First-principles data

InAlO3 [R3c] was studied in mBJ, where its calculated band gap equals 4.27 eV.
In the lab, unstrained O2Si (phase not stated) shows a band gap of 9.0 eV (300 K). Within mBJ, coesite (O2Si) (-1% biaxial strain in the (100) plane) is found to have a calculated band gap of 8.18 eV.